DFT results

Calculations on S on O's site next to a vacancy of O in rhombohedral LaAlO3 in R-3c (in the lowest form on its migration path) with HSE06 (remark: rough, as the host's stress is far from linear; a rival form or path lies close; not checked against measurements) yield a relaxation volume ΔV_rel of the +2 charge state, Fermi energy at the valence band edge of 16.6 Å^3 and an Ω_rel for q = +2 with EF at the conduction-band minimum of 13.7 Å^3.